DFT results

According to r²SCAN, Sc3Hf4TiN8 (R-3m, #166) has a reflectance (450 nm) of 7 %, a reflectance (550 nm) of 72 %, a reflectance (633 nm) of 86 % and a reflectance (650 nm) of 87 %.
According to r²SCAN, MgAuIn2 (Cmcm, #63) has a nearest neighbours (Au–In) of 2.83 Å and a nearest neighbours (Mg–Au) of 2.85 Å.